triclinic Rh2Ca2As (P-1), Bi substituting for As, 1 in 6 / r2SCAN / electronic density of states near the Fermi level (within about 0.4 eV): 0.346 states/eV per atom
tetragonal MgCa2Sr2 (I4/mmm) / r²SCAN+SOC / ΔHf: -0.01 eV per atom
monoclinic FeRb2I4 (P21) / vdW-DF-cx / largest local magnetic moment (spin contribution): 3.459 Bohr magnetons
ilmenite-type ZnSiO3 (R-3), As substituting for Si, 1 in 8 / HSE06 (remark: doubtful: it includes the strain energy of another functional's geometry) / energy of substitution: 6.73 eV
monoclinic ordered Cd0.25Zn0.75Se0.5Te0.5 (Cm), (010) face, 4.2 Å film / HSE06 / ionization energy: 6.35 eV
monoclinic ordered Ge0.3125Si0.6875 (Cm), neutral Si vacancy (site 3 of 11), 32-atom cell, Ge-rich / PBEsol (remark: doubtful: a label or description may not fit the structure that was computed) / formation enthalpy: 2.48 eV
monoclinic Zn10AuPd3Y2 (Cm) / PET-MAD-S 1.6 (machine-learned potential) / mean atomic volume: 17.1 Å³/atom
orthorhombic Cu2CaO3 (Pmmn) / r2SCAN / mean atomic volume: 12.2 Å³/atom